First-principles data

C4TaZr3 (space group Pm-3m, no. 221) by r²SCAN => bulk modulus 257 GPa
BeF4KLi (space group P6_3, no. 173) by r²SCAN => bulk modulus 38 GPa